With hybrid DFT (HSE06), we obtain for the Mg-N pair (Mg_Sc–N_O) in C-type Sc2O3 an Eb ((Mg_Sc–N_O)^{•••} formed from Mg_Sc′ + N_O^{••••}, positive = bound) of 1.62 eV, an Eb ((Mg_Sc–N_O)^{••} formed from Mg_Sc′ + N_O^{•••}, positive = bound) of 1.84 eV, an Eb ((Mg_Sc–N_O)^{•} formed from Mg_Sc′ + N_O^{••}, positive = bound) of 0.82 eV, an Eb ((Mg_Sc–N_O)^{×} formed from Mg_Sc′ + N_O^{•}, positive = bound) of 0.48 eV, an Eb ((Mg_Sc–N_O)′ formed from Mg_Sc′ + N_O^{×}, positive = bound) of 0.08 eV and an Eb ((Mg_Sc–N_O)′′ formed from Mg_Sc′ + N_O′, positive = bound) of -0.57 eV.
With hybrid DFT (HSE06), we obtain for Mo on W's site next to a vacancy of Se in 2H-WSe2 in P63/mmc an Eb ((Mo_W–V_Se)^{×} formed from Mo_W^{×} + V_Se^{×}, positive = bound) of -0.03 eV and an Eb ((Mo_W–V_Se)′ formed from Mo_W^{×} + V_Se′, positive = bound) of 0.20 eV.